First-principles data

[r²SCAN+rVV10] wz-AlN:Mg,Hf with 4.17% Mg and 4.17% Hf as percentages of all cation sites, unstressed single-domain crystal, disorder represented by a single Al44Mg2Hf2N48 quasirandom cell (remark: not checked against measurements): C11 = 381 GPa, C12 = 141 GPa, C13 = 114 GPa, C33 = 342 GPa, C44 = 116 GPa
[r²SCAN+rVV10] polar o-Hf0.5Zr0.5O2 co-doped on the cation sublattice with Ge (6.25%) and Ti (6.25%), σ = 0, Hf14Zr14Ge2Ti2O64 SQS (one configuration), monodomain, direction 1 = longest axis, direction 3 = +P defined from the fluorite structure (remark: not checked against measurements): C11 = 270 GPa, C22 = 377 GPa, C33 = 382 GPa, C23 = 126 GPa, C13 = 74 GPa, C12 = 102 GPa
[GGA-PBEsol] polar orthorhombic (Pca21) Hf0.5Zr0.5O2 with Ge on 6.25% of the cation sites, stress-free, one quasi-random Hf15Zr15Ge2O64 cell, single domain, axis 1 the long one and 3 along the polarization as counted from fluorite (remark: not checked against measurements): C11 = 308 GPa, C22 = 371 GPa, C33 = 375 GPa, C23 = 130 GPa, C13 = 97 GPa, C12 = 121 GPa
[r²SCAN] cobalt-doped Hf0.5Zr0.5O2 in the polar Pca2_1 phase, Co on 9.38% of cation sites with compensating V_O on 4.69% of O sites, σ = 0, Zr15Hf14Co3O61 SQS (one configuration), monodomain, direction 1 = longest axis, direction 3 = +P defined from the fluorite structure (remark: not checked against measurements): C11 = 314 GPa, C22 = 365 GPa, C33 = 365 GPa, C23 = 125 GPa, C13 = 106 GPa, C12 = 131 GPa
[r²SCAN+rVV10] orthorhombic Pca2₁ ZrO2, single-domain (101) epitaxial film at +3% in-plane biaxial strain, 1 ∥ long axis, 3 ∥ polarization defined relative to the fluorite phase (remark: not checked against measurements): C11 = 228 GPa, C22 = 358 GPa, C33 = 356 GPa, C23 = 96 GPa, C13 = 50 GPa, C12 = 49 GPa
[GGA-PBEsol] wz-AlN:Mg,Zr with 8.33% Mg and 8.33% Zr as percentages of all cation sites, unstressed single-domain crystal, disorder represented by a single Al40Mg4Zr4N48 quasirandom cell (remark: not checked against measurements): C11 = 329 GPa, C12 = 138 GPa, C13 = 115 GPa, C33 = 277 GPa, C44 = 98 GPa
[GGA-PBEsol] wurtzite ZnO:Ga with 4.17% cation-site substitution and 2.08% of cation sites vacant for charge compensation, unstressed single-domain crystal, disorder represented by a single Zn45Ga2O48 quasirandom cell (remark: not checked against measurements): C11 = 191 GPa, C12 = 115 GPa, C13 = 101 GPa, C33 = 202 GPa, C44 = 35 GPa
[GGA-PBEsol] wz-AlN:Ca,Ge with 8.33% Ca and 8.33% Ge as percentages of all cation sites, unstressed single-domain crystal, disorder represented by a single Al40Ca4Ge4N48 quasirandom cell (remark: not checked against measurements): C11 = 326 GPa, C12 = 126 GPa, C13 = 107 GPa, C33 = 306 GPa, C44 = 94 GPa
[r²SCAN] strontium-doped HfO2 in the polar Pca2_1 phase, Sr on 6.25% of cation sites with compensating V_O on 3.12% of O sites, biaxially strained (0%) (001) film, one Hf30Sr2O62 special quasi-random supercell, monodomain state, direction 1 the long axis and direction 3 the polar axis, with P measured from fluorite (remark: not checked against measurements): C11 = 346 GPa, C22 = 358 GPa, C33 = 366 GPa, C23 = 117 GPa, C13 = 105 GPa, C12 = 131 GPa
[r²SCAN] wz-Al0.75Sc0.25N:Zn,Si with 4.17% Zn and 4.17% Si as percentages of all cation sites, unstressed single-domain crystal, disorder represented by a single Al32Sc12Si2Zn2N48 quasirandom cell (remark: not checked against measurements): C11 = 326 GPa, C12 = 144 GPa, C13 = 126 GPa, C33 = 252 GPa, C44 = 102 GPa
[DFT-LDA] wurtzite-type AlN with gadolinium substituted on 8.33% of the cation sites, (0001) monodomain film, in-plane biaxial strain -3%, a single quasi-random Al44Gd4N48 configuration (remark: not checked against measurements): C11 = 384 GPa, C12 = 178 GPa, C13 = 129 GPa, C33 = 394 GPa, C44 = 84 GPa
[GGA-PBEsol] wurtzite-type GaN with boron substituted on 4.17% of the cation sites, (0001) monodomain film, in-plane biaxial strain +2%, a single quasi-random Ga46B2N48 configuration (remark: not checked against measurements): C11 = 317 GPa, C12 = 99 GPa, C13 = 87 GPa, C33 = 354 GPa, C44 = 97 GPa
[r²SCAN] wz-AlN:In,Gd with 12.5% In and 12.5% Gd as percentages of all cation sites, unstressed single-domain crystal, disorder represented by a single Al36In6Gd6N48 quasirandom cell (remark: not checked against measurements): C11 = 307 GPa, C12 = 129 GPa, C13 = 111 GPa, C33 = 295 GPa, C44 = 88 GPa
[r²SCAN] lutetium-doped ZrO2 in the polar Pca2_1 phase, Lu on 18.8% of cation sites with compensating V_O on 4.69% of O sites, σ = 0, Zr26Lu6O61 SQS (one configuration), monodomain, direction 1 = longest axis, direction 3 = +P defined from the fluorite structure (remark: not checked against measurements; the polar phase is strongly distorted): C11 = 307 GPa, C22 = 387 GPa, C33 = 367 GPa, C23 = 127 GPa, C13 = 83 GPa, C12 = 124 GPa
[GGA-PBEsol] wz-AlN:Ga,La with 4.17% Ga and 4.17% La as percentages of all cation sites, unstressed single-domain crystal, disorder represented by a single Al44Ga2La2N48 quasirandom cell (remark: not checked against measurements): C11 = 338 GPa, C12 = 134 GPa, C13 = 108 GPa, C33 = 334 GPa, C44 = 96 GPa
[HSE] wz-Al0.67Sc0.33N:Ca,Si with 2.08% Ca and 2.08% Si as percentages of all cation sites, unstressed single-domain crystal, disorder represented by a single Al30Sc16SiCaN48 quasirandom cell (remark: not checked against measurements): C11 = 306 GPa, C12 = 145 GPa, C13 = 132 GPa, C33 = 206 GPa, C44 = 101 GPa